Simulation summary

Within AM05, a neutral Sb-site vacancy (VSb) in nickel tin antimonide (Ni2SnSb) [P-6m2] (32-atom cell) is found to have a density of states within about 0.4 eV of the Fermi level of 0.543 states/eV per atom.
barium indium antimonide (Ba3In2Sb4) [C2/m] was studied in PBEsol, where its density of states within about 0.4 eV of the Fermi level equals 0.256 states/eV per atom.
A Pb dopant on a Ti site (PbTi) (site 3 of 3) in hafnium zirconium titanium nitride (Hf2Zr2Ti3N7) [R3m] (16.7% Pb) was studied in r²SCAN+SOC, where its density of states within about 0.4 eV of the Fermi level equals 0.309 states/eV per atom.
A Fe dopant on a Si site (FeSi) in CsCl-type cobalt monosilicide [Pm-3m] (1 in 16) was studied in r²SCAN, where its density of states within about 0.4 eV of the Fermi level equals 0.444 states/eV per atom, its spin polarisation near the Fermi level equals -55.76 %, its net spin moment of the cell equals 19.43 μB and its largest spin moment on one atom equals 3.133 μB.
Within r²SCAN, the Mn-Co-Pd-Ni compound MnCoPd2Ni6 [C2] is found to have a density of states within about 0.4 eV of the Fermi level of 0.873 states/eV per atom, a spin polarisation near the Fermi level of -66.51 % and a largest spin moment on one atom of 3.692 μB.
barium ruthenium phosphide (BaRuP) [P4/nmm] was studied in r²SCAN+SOC, where its density of states within about 0.4 eV of the Fermi level equals 0.562 states/eV per atom.
ordered Hf0.5Ti1.5Ge [Fmm2] was studied in MS-PBEl, where its density of states within about 0.4 eV of the Fermi level equals 0.923 states/eV per atom.
A neutral Au antisite on the Cu site (AuCu) in Au-Cu compound AuCu4 [C2/m] (30-atom cell) was studied in r²SCAN, where its density of states within about 0.4 eV of the Fermi level equals 0.273 states/eV per atom.
A Fe dopant on an Au site (FeAu) (next to 9 Au and 3 Sn) in ζ′-Au5Sn (1 in 20) was studied in HSE12, where its density of states within about 0.4 eV of the Fermi level equals 0.199 states/eV per atom, its spin polarisation near the Fermi level equals -11.05 %, its net spin moment of the cell equals 3.95 μB and its largest spin moment on one atom equals 3.724 μB.
Within r²SCAN+SOC, a neutral Si vacancy (next to 3 Ge and 1 Si) in Sn5Ge4Si3 [Cm] (36-atom cell) is found to have a density of states within about 0.4 eV of the Fermi level of 0.155 states/eV per atom.
Within r²SCAN, a neutral Cu-on-Sb antisite in EuCuSb [P63/mmc] (24-atom cell) (remark: doubtful: the average over energy may be far from the value at the Fermi level itself, and can even change the other way) is found to have a density of states within about 0.4 eV of the Fermi level of 1.938 states/eV per atom and a spin polarisation near the Fermi level of 93.18 %.
A neutral Zn antisite on the Ag site (ZnAg) (next to 9 Ag and 3 Au) in Au-Ag-Zn compound Au3Ag7Zn [P3] (33-atom cell) was studied in PBEsol (remark: doubtful), where its density of states within about 0.4 eV of the Fermi level equals 0.260 states/eV per atom.
Within r²SCAN, a neutral C interstitial in MgLaPt [P31m] (27-atom cell) is found to have a density of states within about 0.4 eV of the Fermi level of 0.633 states/eV per atom.
K substituting for Ba in Ba2SrMgO [P4/mmm] (1 in 12) was studied in BLYP, where its density of states within about 0.4 eV of the Fermi level equals 0.725 states/eV per atom.
A neutral Ti antisite on the Pt site (TiPt) (site 3 of 3) in titanium cobalt platinum silicide (Ti4CoPt3Si4) [Pm] (24-atom cell) was studied in HISS, where its density of states within about 0.4 eV of the Fermi level equals 0.367 states/eV per atom.
A neutral Ni-site vacancy (VNi) (site 1 of 3) in Pt-Ni-Ag-Al compound PtNi6AgAl8 [Cmmm] (32-atom cell) was studied in PBEsol, where its density of states within about 0.4 eV of the Fermi level equals 0.382 states/eV per atom.
Ta5VCN5 [P3m1] was studied in OFR2, where its density of states within about 0.4 eV of the Fermi level equals 0.300 states/eV per atom.
the Sc-Pt-In compound ScPt4In3 [C2/m] was studied in PBEsol (remark: doubtful: the cells may differ in a second way, such as a distortion that only some of them made, so their differences needn't come from the stated change), where its density of states within about 0.4 eV of the Fermi level equals 0.376 states/eV per atom.
strontium magnesium copper phosphide (SrMgCu2P2) [C2/m] was studied in PBEsol (remark: doubtful: it relaxed to a cell whose proportions differ from the given one's by over 8%), where its density of states within about 0.4 eV of the Fermi level equals 0.102 states/eV per atom.
A neutral Ni-site vacancy (VNi) (next to 6 Cu, 2 Ga and 4 Ni) in Ni-Cu-Ga compound Ni3Cu2Ga [Cmmm] (36-atom cell) was studied in HSE06, where its density of states within about 0.4 eV of the Fermi level equals 0.327 states/eV per atom.
Within PBEsol, the Pd-Pb compound PdPb4 [Ccce] is found to have a density of states within about 0.4 eV of the Fermi level of 0.449 states/eV per atom.
An In dopant on a Ge site (InGe) (site 2 of 3) in lanthanum palladium gold germanide (La2PdAu3Ge4) [P-4m2] (1 in 16) was studied in PBEsol, where its density of states within about 0.4 eV of the Fermi level equals 0.439 states/eV per atom.
Within HSE06, ordered Ga2.5Al0.5NAs2 [Cm] is found to have a density of states within about 0.4 eV of the Fermi level of 0.014 states/eV per atom.
LaCu2GeSi [I4mm] was studied in HSE06, where its density of states within about 0.4 eV of the Fermi level equals 0.227 states/eV per atom.